Simulation summary

[rev-vdW-DF2 with spin-orbit coupling] rhombohedral-stacked MoSe₂ bilayer in the AbA BcB configuration, sites lettered from the bottom, anions in capitals, doped by two symmetric gates, carriers at 300 K, atoms held fixed (remark: not checked against measurements): fraction of the doped electrons in layer 1 from the bottom at n = 0.3×10¹³ cm⁻² = 0.58, fraction of the doped electrons in layer 2 from the bottom at n = 0.3×10¹³ cm⁻² = 0.42, fraction of the doped electrons in layer 1 from the bottom at n = 1×10¹³ cm⁻² = 0.58, fraction of the doped electrons in layer 2 from the bottom at n = 1×10¹³ cm⁻² = 0.42, fraction of the doped electrons in layer 1 from the bottom at n = 3×10¹³ cm⁻² = 0.56, fraction of the doped electrons in layer 2 from the bottom at n = 3×10¹³ cm⁻² = 0.44
[rev-vdW-DF2 with spin-orbit coupling] a bilayer of α-In2Se3-type In2S3 (fourfold side up) on α-In2Se3-type In2S3 (fourfold side down) in AbBcA BaCcB stacking, sites lettered from the bottom, anions in capitals, doped by two symmetric gates, carriers at 300 K, atoms held fixed (remark: not checked against measurements): fraction of the doped electrons in layer 1 from the bottom at n = 0.3×10¹³ cm⁻² = 0.50, fraction of the doped electrons in layer 2 from the bottom at n = 0.3×10¹³ cm⁻² = 0.50, fraction of the doped electrons in layer 1 from the bottom at n = 1×10¹³ cm⁻² = 0.50, fraction of the doped electrons in layer 2 from the bottom at n = 1×10¹³ cm⁻² = 0.50, fraction of the doped electrons in layer 1 from the bottom at n = 3×10¹³ cm⁻² = 0.50, fraction of the doped electrons in layer 2 from the bottom at n = 3×10¹³ cm⁻² = 0.50
[r2SCAN+rVV10] multilayer WS₂ (N = 4 layers) in AbA/BcB/CaC/AbA registry, sites lettered from the bottom, anions in capitals, doped by two symmetric gates, carriers at 300 K, atoms held fixed (remark: not checked against measurements): fraction of the doped electrons in layer 1 from the bottom at n = 0.3×10¹³ cm⁻² = 0.44, fraction of the doped electrons in layer 2 from the bottom at n = 0.3×10¹³ cm⁻² = 0.32, fraction of the doped electrons in layer 3 from the bottom at n = 0.3×10¹³ cm⁻² = 0.18, fraction of the doped electrons in layer 4 from the bottom at n = 0.3×10¹³ cm⁻² = 0.05, fraction of the doped electrons in layer 1 from the bottom at n = 1×10¹³ cm⁻² = 0.40, fraction of the doped electrons in layer 2 from the bottom at n = 1×10¹³ cm⁻² = 0.29
[rev-vdW-DF2] AbBcA BaCcB structure of bilayer α-In₂Se₃ with octahedral sides in and tetrahedral sides out, sites lettered from the bottom, anions in capitals, doped by two symmetric gates, carriers at 300 K, atoms held fixed (remark: not checked against measurements): fraction of the doped electrons in layer 1 from the bottom at n = 0.3×10¹³ cm⁻² = 0.48, fraction of the doped electrons in layer 2 from the bottom at n = 0.3×10¹³ cm⁻² = 0.52, fraction of the doped electrons in layer 1 from the bottom at n = 1×10¹³ cm⁻² = 0.48, fraction of the doped electrons in layer 2 from the bottom at n = 1×10¹³ cm⁻² = 0.52, fraction of the doped electrons in layer 1 from the bottom at n = 3×10¹³ cm⁻² = 0.49, fraction of the doped electrons in layer 2 from the bottom at n = 3×10¹³ cm⁻² = 0.51
[rev-vdW-DF2 with spin-orbit coupling] a bilayer of MoSSe (S-Mo-Se from the bottom) on MoSSe (Se-Mo-S from the bottom) in AbA BcB stacking, sites lettered from the bottom, anions in capitals, doped by two symmetric gates, carriers at 300 K, atoms held fixed (remark: not checked against measurements): fraction of the doped electrons in layer 1 from the bottom at n = 0.3×10¹³ cm⁻² = 0.65, fraction of the doped electrons in layer 2 from the bottom at n = 0.3×10¹³ cm⁻² = 0.35, fraction of the doped electrons in layer 1 from the bottom at n = 1×10¹³ cm⁻² = 0.63, fraction of the doped electrons in layer 2 from the bottom at n = 1×10¹³ cm⁻² = 0.37, fraction of the doped electrons in layer 1 from the bottom at n = 3×10¹³ cm⁻² = 0.59, fraction of the doped electrons in layer 2 from the bottom at n = 3×10¹³ cm⁻² = 0.41
[rev-vdW-DF2 with spin-orbit coupling] AbA BcB-stacked parallel heterobilayer of WS₂ atop MoS₂, sites lettered from the bottom, anions in capitals, strained to a common lattice, doped by two symmetric gates, carriers at 300 K, atoms held fixed (remark: not checked against measurements): fraction of the doped electrons in layer 1 from the bottom at n = 0.3×10¹³ cm⁻² = 0.91, fraction of the doped electrons in layer 2 from the bottom at n = 0.3×10¹³ cm⁻² = 0.09, fraction of the doped electrons in layer 1 from the bottom at n = 1×10¹³ cm⁻² = 0.86, fraction of the doped electrons in layer 2 from the bottom at n = 1×10¹³ cm⁻² = 0.14, fraction of the doped electrons in layer 1 from the bottom at n = 3×10¹³ cm⁻² = 0.76, fraction of the doped electrons in layer 2 from the bottom at n = 3×10¹³ cm⁻² = 0.24
[rev-vdW-DF2 with spin-orbit coupling] AbA-BcB-AbA-BcB-stacked 4-layer MoS₂, sites lettered from the bottom, anions in capitals, doped by two symmetric gates, carriers at 300 K, atoms held fixed (remark: not checked against measurements): fraction of the doped electrons in layer 1 from the bottom at n = 0.3×10¹³ cm⁻² = 0.17, fraction of the doped electrons in layer 2 from the bottom at n = 0.3×10¹³ cm⁻² = 0.29, fraction of the doped electrons in layer 3 from the bottom at n = 0.3×10¹³ cm⁻² = 0.40, fraction of the doped electrons in layer 4 from the bottom at n = 0.3×10¹³ cm⁻² = 0.14, fraction of the doped electrons in layer 1 from the bottom at n = 1×10¹³ cm⁻² = 0.20, fraction of the doped electrons in layer 2 from the bottom at n = 1×10¹³ cm⁻² = 0.27
[rev-vdW-DF2 with spin-orbit coupling] vertical heterostructure of anti-aligned WSe₂ (bottom, AbA) and MoSe₂ (top, BaB) monolayers, sites lettered from the bottom, anions in capitals, strained to a common lattice, doped by two symmetric gates, carriers at 300 K, atoms held fixed (remark: not checked against measurements): fraction of the doped electrons in layer 1 from the bottom at n = 0.3×10¹³ cm⁻² = 0.36, fraction of the doped electrons in layer 2 from the bottom at n = 0.3×10¹³ cm⁻² = 0.64, fraction of the doped electrons in layer 1 from the bottom at n = 1×10¹³ cm⁻² = 0.36, fraction of the doped electrons in layer 2 from the bottom at n = 1×10¹³ cm⁻² = 0.64, fraction of the doped electrons in layer 1 from the bottom at n = 3×10¹³ cm⁻² = 0.38, fraction of the doped electrons in layer 2 from the bottom at n = 3×10¹³ cm⁻² = 0.62
[rev-vdW-DF2] a parallel bilayer of H-MoTe2 in AbA BcB stacking, sites lettered from the bottom, anions in capitals, doped by two symmetric gates, carriers at 300 K, atoms held fixed (remark: not checked against measurements): fraction of the doped electrons in layer 1 from the bottom at n = 0.3×10¹³ cm⁻² = 0.61, fraction of the doped electrons in layer 2 from the bottom at n = 0.3×10¹³ cm⁻² = 0.39, fraction of the doped electrons in layer 1 from the bottom at n = 1×10¹³ cm⁻² = 0.60, fraction of the doped electrons in layer 2 from the bottom at n = 1×10¹³ cm⁻² = 0.40, fraction of the doped electrons in layer 1 from the bottom at n = 3×10¹³ cm⁻² = 0.58, fraction of the doped electrons in layer 2 from the bottom at n = 3×10¹³ cm⁻² = 0.42
[r2SCAN+rVV10] a bilayer of WSSe (S-W-Se from the bottom) on WSSe (Se-W-S from the bottom) in AbA BcB stacking, sites lettered from the bottom, anions in capitals, doped by two symmetric gates, carriers at 300 K, atoms held fixed (remark: not checked against measurements): fraction of the doped electrons in layer 1 from the bottom at n = 0.3×10¹³ cm⁻² = 0.74, fraction of the doped electrons in layer 2 from the bottom at n = 0.3×10¹³ cm⁻² = 0.26, fraction of the doped electrons in layer 1 from the bottom at n = 1×10¹³ cm⁻² = 0.65, fraction of the doped electrons in layer 2 from the bottom at n = 1×10¹³ cm⁻² = 0.35, fraction of the doped electrons in layer 1 from the bottom at n = 3×10¹³ cm⁻² = 0.57, fraction of the doped electrons in layer 2 from the bottom at n = 3×10¹³ cm⁻² = 0.43
[rev-vdW-DF2] antiparallel ZrSe₂ homobilayer with the stacking sequence AbC AcB, sites lettered from the bottom, anions in capitals, doped by two symmetric gates, carriers at 300 K, atoms held fixed (remark: not checked against measurements): fraction of the doped electrons in layer 1 from the bottom at n = 0.3×10¹³ cm⁻² = 0.10, fraction of the doped electrons in layer 2 from the bottom at n = 0.3×10¹³ cm⁻² = 0.90, fraction of the doped electrons in layer 1 from the bottom at n = 1×10¹³ cm⁻² = 0.22, fraction of the doped electrons in layer 2 from the bottom at n = 1×10¹³ cm⁻² = 0.78, fraction of the doped electrons in layer 1 from the bottom at n = 3×10¹³ cm⁻² = 0.37, fraction of the doped electrons in layer 2 from the bottom at n = 3×10¹³ cm⁻² = 0.63
[rev-vdW-DF2 with spin-orbit coupling] parallel bilayer InSe with AbbA BccB stacking, sites lettered from the bottom, anions in capitals, doped by two symmetric gates, carriers at 300 K, atoms held fixed (remark: not checked against measurements): fraction of the doped electrons in layer 1 from the bottom at n = 0.3×10¹³ cm⁻² = 0.48, fraction of the doped electrons in layer 2 from the bottom at n = 0.3×10¹³ cm⁻² = 0.52, fraction of the doped electrons in layer 1 from the bottom at n = 1×10¹³ cm⁻² = 0.49, fraction of the doped electrons in layer 2 from the bottom at n = 1×10¹³ cm⁻² = 0.51, fraction of the doped electrons in layer 1 from the bottom at n = 3×10¹³ cm⁻² = 0.49, fraction of the doped electrons in layer 2 from the bottom at n = 3×10¹³ cm⁻² = 0.51
[r2SCAN+rVV10] AbA-BcB-AbA-BcB-stacked 4-layer WSe₂, sites lettered from the bottom, anions in capitals, doped by two symmetric gates, carriers at 300 K, atoms held fixed (remark: not checked against measurements): fraction of the doped electrons in layer 1 from the bottom at n = 0.3×10¹³ cm⁻² = 0.17, fraction of the doped electrons in layer 2 from the bottom at n = 0.3×10¹³ cm⁻² = 0.30, fraction of the doped electrons in layer 3 from the bottom at n = 0.3×10¹³ cm⁻² = 0.39, fraction of the doped electrons in layer 4 from the bottom at n = 0.3×10¹³ cm⁻² = 0.14, fraction of the doped electrons in layer 1 from the bottom at n = 1×10¹³ cm⁻² = 0.20, fraction of the doped electrons in layer 2 from the bottom at n = 1×10¹³ cm⁻² = 0.28
[r2SCAN+rVV10] antiparallel PtS₂ homobilayer with the stacking sequence AbC AcB, sites lettered from the bottom, anions in capitals, doped by two symmetric gates, carriers at 300 K, atoms held fixed (remark: not checked against measurements): fraction of the doped electrons in layer 1 from the bottom at n = 0.3×10¹³ cm⁻² = 0.40, fraction of the doped electrons in layer 2 from the bottom at n = 0.3×10¹³ cm⁻² = 0.60, fraction of the doped electrons in layer 1 from the bottom at n = 1×10¹³ cm⁻² = 0.41, fraction of the doped electrons in layer 2 from the bottom at n = 1×10¹³ cm⁻² = 0.59, fraction of the doped electrons in layer 1 from the bottom at n = 3×10¹³ cm⁻² = 0.42, fraction of the doped electrons in layer 2 from the bottom at n = 3×10¹³ cm⁻² = 0.58
[rev-vdW-DF2] antiparallel PtSe₂ homobilayer with the stacking sequence AbC AcB, sites lettered from the bottom, anions in capitals, doped by two symmetric gates, carriers at 300 K, atoms held fixed (remark: not checked against measurements): fraction of the doped electrons in layer 1 from the bottom at n = 0.3×10¹³ cm⁻² = 0.47, fraction of the doped electrons in layer 2 from the bottom at n = 0.3×10¹³ cm⁻² = 0.53, fraction of the doped electrons in layer 1 from the bottom at n = 1×10¹³ cm⁻² = 0.47, fraction of the doped electrons in layer 2 from the bottom at n = 1×10¹³ cm⁻² = 0.53, fraction of the doped electrons in layer 1 from the bottom at n = 3×10¹³ cm⁻² = 0.46, fraction of the doped electrons in layer 2 from the bottom at n = 3×10¹³ cm⁻² = 0.54